DFT results

bare monoclinic-phase ZrO2 (-111) substrate, surface O atom (bonded to 2 Zr, and to Hf of the adsorbate; 0.1 Å above the adsorbate-free surface's top heavy atom) beside intact adsorbed HfCl4, at a coverage of 0.75/nm² by r²SCAN+rVV10 (remark: partly dissociated, with a bond stretched by over 18%) => shortest bond length O-Zr 2.16 Å, longest bond length O-Zr 2.24 Å, bond length O-Hf (to the adsorbate) 1.99 Å